When the complex formed by the O vacancy and F incorporated on the O sublattice in monoclinic HfO$_{2}$ (on the O site with 4 Hf neighbours at a mean 2.20 Å and the O site with 3 Hf neighbours at a mean 2.08 Å, net spin 1 μB at charge 0 and 0 μB at charge -1) is calculated with HSE06 (remark: such energies were too low in their lab check), the vertical photoionization energy (electron release from charge -1) is 1.05 eV.